Relaxed structures from a DFT study of these cases:
- La on Si's site with added H near the interface of nitrided SiO2 on the polar faces of 4H-SiC
- La on Si's site near the interface of nitrided SiO2 on the polar faces of 4H-SiC

They can include metastable forms and reference structures, such as a clean host or a free molecule. Learned potentials proposed many of the starting structures, and made any amorphous part.

A periodic cell (C83H4LaN13O62Si121, charge -4), relaxed in r2SCAN:
284
Lattice="11.0972 0 0 -0.4268 11.089 0 -0.4669 -0.38 26.8402" pbc="T T T"
C 7.977 0.712 0.528
C 1.993 2.074 0.723
C 3.267 7.306 0.702
C 0.188 7.965 0.692
C 10.101 2.966 0.796
C 6.321 6.536 0.763
N 5.378 9.569 0.839
N 4.97 1.413 0.889
C 1.2 5.07 0.856
N 8.346 8.814 0.887
N 2.434 10.267 0.933
N 10.527 10.985 0.888
N 7.063 3.619 0.955
N 4.166 4.309 0.967
N 9.233 5.847 0.984
Si 9.704 1.16 1.297
Si 5.004 7.872 1.279
Si 1.975 8.57 1.338
Si 10.023 9.307 1.301
Si 7.056 10.055 1.266
Si 1.552 0.33 1.375
Si 6.659 1.884 1.355
Si 3.732 2.608 1.358
Si 0.731 3.354 1.429
Si 8.749 4.149 1.434
Si 5.824 4.798 1.434
Si 2.921 5.541 1.434
Si 8.031 7.103 1.405
Si 4.148 10.786 1.372
Si -0.177 6.26 1.47
C 1.556 0.4 3.246
C 9.66 1.149 3.205
C 6.687 1.883 3.237
C 3.692 2.611 3.248
C 4.973 7.798 3.198
C 1.976 8.516 3.229
C 10.107 9.255 3.203
C 7.11 10.049 3.184
C 4.121 10.756 3.249
C 0.724 3.353 3.29
C 8.808 4.109 3.291
C 5.831 4.856 3.291
C 2.857 5.586 3.295
C -0.144 6.312 3.313
C 7.953 7.072 3.27
Si 6.257 0.164 3.842
Si 8.82 10.495 3.841
Si 3.266 0.885 3.881
Si 0.281 1.616 3.878
Si 8.381 2.379 3.865
Si 5.414 3.117 3.884
Si 2.437 3.849 3.907
Si 10.52 4.587 3.901
Si 7.535 5.345 3.905
Si 4.563 6.084 3.897
Si 1.567 6.81 3.895
Si 9.661 7.561 3.894
Si 6.692 8.32 3.857
Si 3.688 9.036 3.86
Si 0.705 9.761 3.865
C 8.824 10.502 5.747
C 6.265 0.158 5.766
C 3.278 0.894 5.777
C 0.288 1.629 5.768
C 8.398 2.375 5.762
C 5.422 3.12 5.767
C 2.435 3.857 5.787
C 10.531 4.595 5.781
C 7.542 5.345 5.792
C 4.566 6.087 5.791
C 1.574 6.812 5.793
C 9.672 7.552 5.777
C 6.68 8.3 5.767
C 3.699 9.024 5.772
C 0.715 9.758 5.766
Si 1.569 0.394 6.407
Si 9.672 1.138 6.376
Si 6.691 1.883 6.392
Si 3.721 2.622 6.389
Si 0.715 3.362 6.387
Si 8.818 4.105 6.391
Si 5.838 4.845 6.411
Si 2.861 5.584 6.413
Si -0.144 6.325 6.4
Si 7.965 7.069 6.409
Si 4.98 7.807 6.418
Si 1.992 8.537 6.421
Si 10.102 9.272 6.393
Si 7.115 10.018 6.393
Si 4.13 10.753 6.406
C 9.654 1.14 8.245
C 3.733 2.629 8.25
C 1.562 0.399 8.29
C 6.678 1.891 8.284
C 0.705 3.379 8.25
C 8.81 4.113 8.27
C 5.834 4.846 8.306
C 2.862 5.584 8.3
C -0.152 6.334 8.282
C 7.963 7.064 8.308
C 4.973 7.801 8.319
C 1.986 8.537 8.316
C 10.099 9.264 8.271
C 7.106 10.006 8.293
C 4.121 10.75 8.302
Si 10.93 -0.093 8.908
Si 7.945 0.649 8.896
Si 4.967 1.387 8.924
Si 2.019 2.149 8.864
Si 10.088 2.863 8.851
Si 7.117 3.613 8.925
Si 4.129 4.34 8.947
Si 1.142 5.12 8.891
Si 9.253 5.826 8.928
Si 6.257 6.569 8.944
Si 0.277 8.051 8.945
Si 8.402 8.791 8.938
Si 3.263 7.31 8.967
Si 5.394 9.523 8.955
Si 2.411 10.263 8.998
C 2.1 2.404 10.617
C 10.087 2.85 10.709
C 10.257 10.927 10.695
C 7.859 0.649 10.78
C 4.948 1.389 10.831
C 7.133 3.613 10.831
C 1.138 5.199 10.755
C 9.261 5.815 10.839
C 6.267 6.567 10.847
C 8.377 8.753 10.849
C 2.494 10.172 10.841
C 4.179 4.377 10.866
C 3.266 7.285 10.878
C 0.263 8.056 10.867
C 5.406 9.502 10.867
Si 0.737 3.448 11.196
Si 9.561 1.125 11.302
Si 6.638 1.891 11.426
Si 3.701 2.659 11.438
Si 8.875 4.07 11.439
Si 7.974 7.045 11.447
Si 7.096 10 11.443
Si 5.873 4.852 11.471
Si 2.846 5.57 11.483
Si -0.135 6.325 11.5
Si 4.967 7.774 11.493
Si 1.979 8.545 11.504
Si 10.08 9.291 11.451
Si 4.1 10.736 11.482
La 1.343 0.691 12.077
C 0.781 3.273 12.928
C 9.55 1.079 13.179
C 6.662 1.885 13.311
C 8.017 7.056 13.327
C 7.097 9.987 13.345
C 3.696 2.584 13.42
C 8.931 4.036 13.373
C 5.917 4.838 13.387
C 2.858 5.522 13.401
C 4.971 7.731 13.43
C 1.957 8.519 13.449
C 10.169 9.336 13.441
C 4.122 10.725 13.447
C -0.121 6.241 13.462
H 10.502 1.477 13.57
Si 8.39 2.346 13.874
Si 2.249 3.741 13.873
Si -0.277 4.295 13.928
Si 7.68 5.313 13.923
Si 8.793 10.504 13.919
Si 6.271 0.16 13.967
Si 5.432 3.133 13.981
Si 4.56 5.973 14.03
Si 9.714 7.576 13.98
Si 6.698 8.253 13.973
Si 3.682 8.978 13.984
Si 1.574 6.702 14.087
Si 3.387 0.904 14.293
Si 0.754 9.752 14.368
C 1.65 0.45 14.498
C 1.087 3.58 15.352
O 8.476 2.181 15.521
H 6.719 8.258 15.458
Si 0.658 1.639 15.578
O 7.909 5.417 15.561
O 3.498 8.849 15.626
O 8.629 10.68 15.573
N 6.445 0.422 15.726
O 4.566 5.695 15.694
N 9.525 7.703 15.72
N 5.527 3.162 15.763
O 3.879 1.049 15.86
N 1.637 6.665 15.906
N 0.761 9.229 16.043
Si 8.076 0.746 16.175
Si 5.317 1.546 16.377
H 1.253 3.958 16.371
Si 8.976 6.247 16.438
Si 2.178 8.264 16.371
Si 5.033 4.515 16.713
O 10.308 5.333 16.753
Si -0.615 8.617 16.828
Si 0.603 6.098 17.195
O 8.067 0.874 17.769
O 3.923 3.902 17.794
O 6.085 5.188 17.769
O 8.234 6.721 17.776
O 0.005 7.494 17.841
O 2.69 8.167 17.892
O 9.755 9.55 17.948
O 5.202 1.64 18.011
Si 6.875 6.354 18.537
Si 4.082 2.586 18.738
O 1.154 5.515 18.653
O 5.983 7.702 18.682
O 0.318 0.583 18.854
O 2.655 1.829 18.871
Si 7.676 0.404 19.251
O 2.071 10.284 19.281
O 6.073 10.36 19.294
Si 10.03 10.424 19.265
Si 2.518 8.735 19.371
Si 1.8 0.637 19.507
Si 5.58 8.862 19.735
O 9.036 -0.222 19.833
O 7.411 5.831 19.967
Si 0.676 6.31 20.026
O 3.994 8.782 20.037
O 7.417 1.742 20.122
O 10.129 6.202 20.142
O 1.474 7.75 20.137
O 4.566 2.876 20.248
O -0.36 9.777 20.615
Si 8.786 5.525 20.768
O 8.906 3.895 20.863
O 1.549 0.792 21.119
O 6.308 8.477 21.117
Si 7.901 2.709 21.338
O 1.155 5.594 21.41
Si 5.097 2.638 21.752
Si 0.259 10.683 21.834
O 6.53 3.39 21.894
O 5.414 1.089 22.13
O 8.554 6.132 22.235
O 7.669 10.412 22.186
O 8.631 1.844 22.493
Si 6.644 9.216 22.501
O 10.576 0.152 22.732
O 3.966 3.131 22.774
O 1.273 9.909 22.825
Si 9.011 0.356 23.019
Si 1.254 5.782 23.012
O 5.322 9.826 23.186
O 2.288 6.948 23.433
Si 5.297 0.249 23.519
Si 7.71 6.595 23.514
O 7.317 8.15 23.461
O 1.816 4.388 23.577
O 6.378 5.69 23.661
O -0.143 6.129 23.726
O 3.739 0.231 23.868
Si 3.163 3.667 24.069
Si 2.05 10.376 24.184
O 8.672 0.028 24.574
O 4.558 7.309 24.595
O 6.191 0.861 24.728
O 4.19 4.68 24.788
Si 5.275 5.872 24.83
O 8.614 6.527 24.821
Si 2.969 7.525 24.783
O 2.594 9.071 24.926
O 1.503 0.149 25.116
O 2.625 2.525 25.062
Si 10.108 6.051 25.119
O -0.072 2.155 25.19
O 8.269 2.381 25.315
O 9.975 4.463 25.429
Si 7.633 0.87 25.538
Si 1.395 1.661 25.713
Si 9.725 2.913 25.838
O 2.523 6.708 26.104
O -0.301 7.162 26.103
O 6.102 5.923 26.193
H 0.789 4.697 26.607

A periodic cell (C83H4LaN13O62Si121, charge -3, net moment 1 μB), relaxed in r2SCAN:
284
Lattice="11.0972 0 0 -0.4268 11.089 0 -0.4669 -0.38 26.8402" pbc="T T T"
C 7.976 0.716 0.529
C 2.002 2.076 0.718
C 3.27 7.306 0.696
C 0.192 7.966 0.687
C 10.108 2.963 0.792
C 6.323 6.538 0.757
N 5.383 9.578 0.847
N 4.979 1.405 0.898
C 1.201 5.073 0.856
N 8.353 8.809 0.881
N 2.433 10.268 0.933
N 10.528 10.987 0.887
N 7.069 3.625 0.953
N 4.17 4.307 0.964
N 9.234 5.846 0.987
Si 9.709 1.158 1.302
Si 6.663 1.904 1.348
Si 5.007 7.873 1.282
Si 1.978 8.57 1.335
Si 10.027 9.307 1.297
Si 7.073 10.04 1.258
Si 1.556 0.336 1.369
Si 3.737 2.608 1.359
Si 0.739 3.353 1.427
Si 8.754 4.153 1.429
Si 5.824 4.799 1.431
Si 2.925 5.538 1.431
Si 8.032 7.1 1.403
Si 4.135 10.781 1.366
Si -0.175 6.265 1.466
C 1.558 0.399 3.243
C 9.662 1.151 3.203
C 6.689 1.88 3.23
C 3.693 2.611 3.247
C 4.974 7.796 3.195
C 1.976 8.516 3.225
C 10.108 9.257 3.201
C 7.11 10.049 3.179
C 4.123 10.755 3.244
C 0.726 3.354 3.286
C 8.81 4.11 3.286
C 5.834 4.854 3.288
C 2.861 5.586 3.291
C -0.14 6.311 3.308
C 7.957 7.075 3.268
Si 8.819 10.501 3.841
Si 6.258 0.163 3.858
Si 3.268 0.887 3.886
Si 0.281 1.62 3.88
Si 8.383 2.378 3.87
Si 5.412 3.115 3.885
Si 2.436 3.85 3.908
Si 10.522 4.586 3.907
Si 7.536 5.347 3.91
Si 4.564 6.084 3.901
Si 1.57 6.809 3.902
Si 9.666 7.559 3.896
Si 6.686 8.319 3.857
Si 3.689 9.032 3.863
Si 0.705 9.761 3.87
C 8.818 10.501 5.742
C 6.26 0.158 5.766
C 3.273 0.894 5.774
C 0.283 1.629 5.764
C 8.391 2.376 5.76
C 5.418 3.12 5.763
C 2.431 3.857 5.783
C 10.526 4.595 5.78
C 7.538 5.346 5.791
C 4.562 6.086 5.789
C 1.57 6.812 5.792
C 9.668 7.553 5.774
C 6.676 8.301 5.763
C 3.694 9.025 5.769
C 0.71 9.758 5.764
Si 1.565 0.394 6.41
Si 9.667 1.138 6.377
Si 6.686 1.884 6.397
Si 3.718 2.622 6.392
Si 0.711 3.363 6.389
Si 8.814 4.106 6.396
Si 5.835 4.845 6.415
Si 2.857 5.583 6.417
Si -0.148 6.325 6.405
Si 7.962 7.07 6.413
Si 4.975 7.807 6.421
Si 1.988 8.537 6.425
Si 10.099 9.271 6.396
Si 7.11 10.017 6.397
Si 4.124 10.753 6.411
C 9.651 1.139 8.24
C 3.73 2.629 8.247
C 0.703 3.378 8.246
C 1.56 0.399 8.286
C 6.675 1.891 8.282
C 8.807 4.113 8.268
C 5.831 4.845 8.304
C 2.86 5.584 8.297
C -0.155 6.334 8.28
C 7.961 7.065 8.306
C 4.971 7.8 8.315
C 1.984 8.537 8.314
C 10.097 9.264 8.268
C 7.104 10.006 8.29
C 4.119 10.75 8.3
Si 10.928 -0.093 8.909
Si 7.943 0.648 8.897
Si 4.964 1.387 8.927
Si 2.017 2.148 8.865
Si 10.086 2.863 8.851
Si 7.115 3.612 8.928
Si 4.126 4.34 8.949
Si 1.14 5.12 8.892
Si 9.251 5.826 8.931
Si 6.255 6.569 8.946
Si 0.275 8.051 8.948
Si 8.4 8.791 8.941
Si 3.261 7.309 8.969
Si 5.391 9.523 8.957
Si 2.408 10.263 9.001
C 2.099 2.403 10.615
C 10.085 2.85 10.705
C 10.256 10.927 10.693
C 7.858 0.649 10.777
C 4.946 1.388 10.829
C 7.131 3.612 10.83
C 1.137 5.199 10.752
C 9.259 5.814 10.838
C 6.265 6.566 10.845
C 8.376 8.753 10.847
C 2.493 10.172 10.839
C 4.177 4.376 10.863
C 3.264 7.284 10.876
C 0.261 8.055 10.865
C 5.405 9.501 10.865
Si 0.736 3.448 11.195
Si 9.56 1.125 11.303
Si 6.636 1.891 11.428
Si 3.699 2.659 11.44
Si 8.873 4.07 11.44
Si 7.973 7.046 11.448
Si 7.095 9.999 11.444
Si 5.87 4.851 11.472
Si 2.845 5.57 11.484
Si -0.136 6.324 11.502
Si 4.966 7.773 11.495
Si 1.977 8.545 11.505
Si 10.078 9.291 11.453
Si 4.099 10.735 11.484
La 1.342 0.691 12.083
C 0.778 3.271 12.925
C 9.549 1.081 13.177
C 6.66 1.884 13.309
C 8.015 7.056 13.325
C 7.095 9.988 13.343
C 3.694 2.583 13.417
C 8.929 4.036 13.37
C 5.915 4.838 13.385
C 2.855 5.522 13.399
C 4.969 7.731 13.428
C 1.955 8.52 13.446
C 10.167 9.336 13.438
C 4.12 10.726 13.445
C -0.122 6.24 13.46
H 10.5 1.481 13.569
Si 8.387 2.346 13.875
Si 2.246 3.739 13.871
Si -0.279 4.294 13.928
Si 7.678 5.313 13.924
Si 8.792 10.505 13.919
Si 6.27 0.16 13.97
Si 5.43 3.133 13.983
Si 4.557 5.972 14.031
Si 9.713 7.575 13.982
Si 6.695 8.254 13.973
Si 3.679 8.978 13.985
Si 1.572 6.702 14.089
Si 3.386 0.904 14.294
Si 0.752 9.75 14.371
C 1.647 0.45 14.499
C 1.082 3.576 15.349
O 8.477 2.18 15.52
H 6.716 8.259 15.458
Si 0.655 1.636 15.579
O 7.908 5.417 15.559
O 3.494 8.851 15.624
O 8.629 10.681 15.571
N 6.445 0.423 15.725
O 4.565 5.694 15.691
N 9.522 7.703 15.718
N 5.525 3.163 15.761
O 3.879 1.049 15.859
N 1.637 6.666 15.903
N 0.758 9.228 16.043
Si 8.076 0.745 16.177
Si 5.317 1.547 16.378
H 1.248 3.955 16.367
Si 8.976 6.244 16.438
Si 2.177 8.264 16.373
Si 5.032 4.516 16.714
O 10.31 5.332 16.745
Si -0.619 8.617 16.83
Si 0.603 6.098 17.194
O 8.065 0.873 17.77
O 3.921 3.901 17.792
O 6.084 5.189 17.768
O 8.238 6.715 17.778
O 0.004 7.493 17.839
O 2.69 8.167 17.892
O 9.75 9.549 17.947
O 5.202 1.641 18.011
Si 6.877 6.352 18.539
O 1.156 5.513 18.649
Si 4.082 2.588 18.738
O 5.99 7.703 18.683
O 0.324 0.577 18.851
O 2.656 1.829 18.877
Si 7.678 0.405 19.254
O 2.078 10.282 19.288
O 6.076 10.36 19.302
Si 10.031 10.422 19.264
Si 2.522 8.733 19.373
Si 1.803 0.634 19.509
Si 5.583 8.861 19.736
O 9.04 -0.216 19.837
O 7.413 5.828 19.969
Si 0.68 6.307 20.022
O 3.998 8.777 20.038
O 7.419 1.743 20.126
O 10.134 6.2 20.143
O 1.477 7.747 20.138
O 4.571 2.882 20.247
O -0.361 9.772 20.615
Si 8.79 5.526 20.767
O 8.911 3.898 20.872
O 1.548 0.789 21.123
O 6.307 8.473 21.122
Si 7.905 2.711 21.34
O 1.163 5.588 21.407
Si 5.101 2.641 21.748
Si 0.257 10.677 21.831
O 6.534 3.388 21.902
O 5.409 1.089 22.13
O 8.561 6.14 22.235
O 7.665 10.415 22.189
O 8.635 1.845 22.499
Si 6.642 9.216 22.5
O 10.579 0.143 22.739
O 3.972 3.135 22.775
O 1.27 9.902 22.827
Si 9.014 0.355 23.014
Si 1.264 5.779 23.005
O 5.322 9.826 23.193
O 2.302 6.94 23.432
Si 5.291 0.248 23.513
Si 7.715 6.604 23.509
O 7.317 8.157 23.469
O 1.818 4.387 23.586
O 6.384 5.695 23.663
O -0.131 6.132 23.726
O 3.736 0.226 23.875
Si 3.171 3.669 24.066
Si 2.047 10.369 24.181
O 8.672 0.033 24.576
O 4.565 7.315 24.618
O 6.18 0.864 24.731
O 4.195 4.683 24.793
Si 5.282 5.874 24.827
O 8.619 6.534 24.82
Si 2.973 7.524 24.78
O 2.585 9.066 24.935
O 1.504 0.146 25.122
O 2.637 2.527 25.069
Si 10.113 6.057 25.108
O -0.066 2.163 25.194
O 8.267 2.383 25.324
O 9.976 4.47 25.438
Si 7.624 0.872 25.521
Si 1.404 1.662 25.702
Si 9.727 2.918 25.829
O 2.526 6.705 26.106
O -0.296 7.163 26.104
O 6.111 5.919 26.194
H 0.786 4.699 26.607

A periodic cell (C83H4LaN13O62Si121), relaxed in r2SCAN:
284
Lattice="11.0972 0 0 -0.4268 11.089 0 -0.4669 -0.38 26.8402" pbc="T T T"
C 7.979 0.706 0.531
C 2.014 2.062 0.714
C 3.276 7.292 0.69
C 0.2 7.954 0.682
C 10.12 2.944 0.79
C 6.331 6.524 0.751
N 4.993 1.381 0.911
C 1.205 5.061 0.857
N 8.365 8.79 0.878
N 5.394 9.57 0.857
N 2.438 10.253 0.934
N 10.533 10.974 0.89
N 7.082 3.614 0.957
N 4.181 4.288 0.965
N 9.24 5.83 0.995
Si 7.093 10.01 1.245
Si 9.72 1.139 1.302
Si 6.669 1.907 1.336
Si 5.016 7.858 1.278
Si 1.983 8.555 1.329
Si 10.036 9.292 1.29
Si 1.565 0.326 1.358
Si 3.746 2.592 1.357
Si 0.753 3.336 1.423
Si 8.764 4.142 1.42
Si 5.83 4.783 1.426
Si 2.934 5.519 1.421
Si 8.039 7.081 1.398
Si 4.127 10.762 1.354
Si -0.168 6.254 1.458
C 1.565 0.381 3.243
C 9.671 1.139 3.204
C 6.697 1.861 3.225
C 4.981 7.776 3.193
C 1.981 8.5 3.225
C 10.114 9.242 3.203
C 7.117 10.032 3.173
C 4.13 10.737 3.24
C 3.7 2.595 3.251
C 0.732 3.338 3.287
C 8.817 4.094 3.285
C 5.843 4.835 3.292
C 2.87 5.567 3.287
C -0.131 6.291 3.306
C 7.968 7.061 3.27
Si 8.824 10.491 3.835
Si 6.265 0.145 3.864
Si 3.273 0.872 3.885
Si 0.288 1.607 3.88
Si 8.392 2.36 3.874
Si 5.415 3.095 3.883
Si 2.441 3.834 3.906
Si 10.531 4.567 3.911
Si 7.543 5.333 3.913
Si 4.569 6.066 3.902
Si 1.578 6.788 3.901
Si 9.678 7.539 3.895
Si 6.686 8.301 3.851
Si 3.699 9.01 3.857
Si 0.71 9.744 3.869
C 8.821 10.484 5.74
C 6.266 0.143 5.764
C 3.276 0.876 5.777
C 0.286 1.61 5.77
C 8.392 2.361 5.764
C 5.42 3.102 5.767
C 2.432 3.838 5.787
C 10.528 4.576 5.787
C 7.541 5.328 5.795
C 4.562 6.066 5.793
C 1.572 6.788 5.79
C 9.674 7.532 5.778
C 6.68 8.283 5.761
C 3.698 9.007 5.764
C 0.714 9.742 5.765
Si 1.569 0.376 6.409
Si 9.668 1.122 6.372
Si 6.688 1.869 6.396
Si 3.72 2.605 6.39
Si 0.714 3.344 6.39
Si 8.817 4.088 6.398
Si 5.837 4.827 6.414
Si 2.856 5.562 6.418
Si -0.142 6.304 6.407
Si 7.965 7.052 6.408
Si 4.979 7.788 6.412
Si 1.992 8.512 6.407
Si 10.102 9.252 6.387
Si 7.115 10 6.39
Si 4.133 10.736 6.396
C 9.653 1.125 8.242
C 1.569 0.376 8.304
C 6.679 1.875 8.288
C 3.732 2.613 8.255
C 0.706 3.355 8.258
C 8.813 4.094 8.279
C 5.835 4.827 8.308
C 2.856 5.559 8.31
C -0.146 6.309 8.293
C 7.964 7.046 8.305
C 4.976 7.781 8.311
C 1.989 8.505 8.293
C 10.099 9.244 8.264
C 7.111 9.99 8.287
C 4.138 10.735 8.284
Si 10.921 -0.116 8.888
Si 7.944 0.632 8.896
Si 4.97 1.371 8.921
Si 2.024 2.135 8.863
Si 10.09 2.845 8.857
Si 7.118 3.597 8.928
Si 4.134 4.324 8.946
Si 1.139 5.086 8.91
Si 9.252 5.81 8.928
Si 6.258 6.552 8.94
Si 0.28 8.033 8.931
Si 8.401 8.772 8.93
Si 5.403 9.502 8.942
Si 2.442 10.218 8.945
Si 3.268 7.285 8.952
C 2.1 2.374 10.637
C 10.087 2.833 10.731
C 10.245 10.908 10.682
C 7.863 0.637 10.786
C 4.948 1.374 10.838
C 7.134 3.602 10.838
C 1.126 5.134 10.807
C 9.259 5.805 10.841
C 6.266 6.55 10.844
C 8.376 8.737 10.84
C 2.592 10.064 10.763
C 4.18 4.358 10.871
C 3.275 7.245 10.867
C 0.271 8.043 10.855
C 5.43 9.476 10.858
Si 0.726 3.368 11.229
Si 9.57 1.108 11.303
Si 6.645 1.884 11.434
Si 3.709 2.654 11.448
Si 8.868 4.066 11.438
Si 7.967 7.035 11.444
Si 10.061 9.264 11.441
Si 7.105 9.986 11.444
Si 5.875 4.843 11.477
Si 2.849 5.549 11.469
Si -0.14 6.316 11.488
Si 4.973 7.755 11.49
Si 2 8.489 11.477
Si 4.147 10.707 11.46
La 1.508 0.453 11.844
C 0.78 3.238 13.019
C 9.504 1.059 13.181
C 6.664 1.894 13.32
C 8.003 7.062 13.321
C 7.067 9.983 13.35
C 3.689 2.623 13.445
C 8.936 4.05 13.384
C 5.916 4.847 13.395
C 2.847 5.584 13.405
C 4.954 7.739 13.426
C 1.942 8.557 13.419
C 10.141 9.34 13.419
C 4.097 10.74 13.424
H 10.526 1.276 13.521
C -0.122 6.269 13.45
Si 8.386 2.357 13.902
Si 2.324 3.875 13.892
Si -0.335 4.423 13.937
Si 7.671 5.332 13.94
Si 8.752 10.483 13.928
Si 6.259 0.171 13.979
Si 5.449 3.15 14.015
Si 9.683 7.593 13.986
Si 6.678 8.252 13.983
Si 3.668 8.994 13.98
Si 4.575 5.992 14.055
Si 1.557 6.769 14.105
Si 3.389 0.917 14.287
Si 0.702 9.761 14.332
C 1.595 0.477 14.354
Si 0.84 2.069 14.488
C 0.971 3.665 15.377
O 8.531 2.169 15.539
H 6.699 8.251 15.466
O 7.92 5.435 15.564
O 3.472 8.899 15.61
O 8.652 10.714 15.573
N 6.432 0.434 15.723
O 4.548 5.684 15.695
N 9.502 7.741 15.707
O 3.854 1.039 15.847
N 5.521 3.161 15.778
N 1.625 6.723 15.896
N 0.736 9.29 16.004
Si 8.057 0.745 16.201
Si 5.29 1.545 16.399
Si 2.159 8.33 16.382
H 1.089 3.77 16.453
Si 8.968 6.286 16.454
Si 5.041 4.525 16.745
O 10.324 5.389 16.723
Si 10.45 8.68 16.815
Si 0.594 6.176 17.213
O 8.043 0.882 17.78
O 3.926 3.914 17.802
O 6.107 5.209 17.758
O 8.235 6.756 17.784
O -0.008 7.571 17.822
O 2.663 8.231 17.891
O 9.713 9.61 17.915
O 5.17 1.635 18.017
O 1.155 5.569 18.636
Si 6.881 6.373 18.561
O 5.981 7.713 18.689
O 0.338 0.593 18.784
Si 4.073 2.603 18.767
O 2.638 1.871 18.879
Si 10.031 10.46 19.249
Si 7.672 0.423 19.284
O 2.089 10.323 19.307
O 6.087 10.365 19.317
Si 2.517 8.77 19.394
Si 1.792 0.667 19.509
O 9.057 -0.163 19.842
Si 5.582 8.868 19.753
O 7.43 5.834 19.972
Si 0.691 6.325 20.047
O 3.996 8.79 20.04
O 7.411 1.77 20.132
O 10.148 6.209 20.142
O 1.474 7.77 20.139
O 4.582 2.894 20.26
O -0.352 9.796 20.579
Si 8.805 5.534 20.779
O 8.924 3.908 20.882
O 1.499 0.828 21.11
O 6.301 8.465 21.134
Si 7.913 2.726 21.354
O 1.187 5.59 21.41
Si 5.116 2.648 21.764
Si 0.249 10.689 21.819
O 6.544 3.401 21.921
O 5.42 1.093 22.134
O 8.574 6.158 22.24
O 7.645 10.425 22.178
O 8.644 1.849 22.504
Si 6.638 9.218 22.509
O 10.57 0.118 22.743
O 3.982 3.134 22.789
O 1.28 9.915 22.798
Si 9.008 0.351 23.005
Si 1.284 5.77 23.011
O 5.316 9.823 23.205
O 2.334 6.923 23.435
Si 5.286 0.247 23.511
Si 7.722 6.618 23.512
O 7.329 8.172 23.482
O 1.821 4.375 23.598
O 6.389 5.71 23.663
O -0.112 6.133 23.727
O 3.732 0.229 23.875
Si 3.181 3.669 24.075
Si 2.046 10.365 24.163
O 8.667 0.03 24.573
O 6.165 0.864 24.744
O 4.58 7.325 24.675
O 4.199 4.689 24.808
Si 5.292 5.874 24.83
O 8.626 6.534 24.826
Si 2.983 7.524 24.782
O 2.572 9.06 24.93
O 1.505 0.135 25.12
O 2.654 2.528 25.09
Si 10.121 6.055 25.096
O -0.056 2.162 25.2
O 8.266 2.378 25.337
Si 7.615 0.869 25.501
O 9.983 4.471 25.452
Si 1.416 1.653 25.685
Si 9.732 2.915 25.815
O 2.521 6.702 26.11
O -0.288 7.152 26.111
O 6.133 5.891 26.2
H 0.786 4.685 26.607
